First-principles data

RPBE//rev-vdW-DF2 run on dissociation step cyclo[CH(O)CHCHCHCHCH]_ads → C6H6_ads + O_ads on the Mo(111) slab finished: activation barrier from the adsorbed reactant = 0.42 eV
RPBE//rev-vdW-DF2 run on the reaction CH3NH* → CH2NH* + H* on Rh(111) finished: activation barrier from the adsorbed reactant = 0.74 eV
rev-vdW-DF2 run on SiCl3CH3* → CH3* + SiCl3* on Ru(0001) (remark: this method missed its lab check; further bonds break past the saddle) finished: activation barrier from the adsorbed reactant = 0.47 eV, energy of the transition state relative to the gas-phase reactant = -0.19 eV
RPBE//rev-vdW-DF2 run on the reaction CH2CH* → CH2* + CH* on Al-terminated γ-TiAl(110) finished: activation barrier from the adsorbed reactant = 0.98 eV
optB88-vdW//rev-vdW-DF2 run on N2* → 2 N* on Ir(211) (remark: the same calculation in rev-vdW-DF2 missed its lab check; a much lower path may exist) finished: activation barrier from the adsorbed reactant = 1.63 eV, energy of the transition state relative to the gas-phase reactant = 0.67 eV
r2SCAN+rVV10//rev-vdW-DF2 run on reaction CH3NCH* → CH3N* + CH* on Si/Ti-terminated C54-TiSi2(131) (axes a < b < c) (remark: the same calculation in rev-vdW-DF2 missed its lab check; the surface itself rearranges) finished: activation barrier from the adsorbed reactant = 1.18 eV
optB88-vdW//rev-vdW-DF2 run on reaction H2* → 2 H* on Al-terminated RuAl(100) precovered with 1.9 tmm per nm², 1.07 nm² cell, tmm: trimethylenemethane (remark: the same calculation in rev-vdW-DF2 missed its lab check on clean surfaces' barriers) finished: activation barrier from the adsorbed reactant = 0.85 eV, reverse activation barrier from the separately adsorbed products = 1.25 eV, energy of the transition state relative to the gas-phase reactant = 0.76 eV, energy of the transition state less that on the clean surface, both relative to the gas = -0.10 eV
r2SCAN+rVV10//rev-vdW-DF2 run on the reaction AlI2* → AlI* + I* on Cu(111) (remark: the same calculation in rev-vdW-DF2 missed its lab check; the saddle has no imaginary mode on a rigid slab; the top lies below the separated reactants or products) finished: activation barrier from the adsorbed reactant = -0.02 eV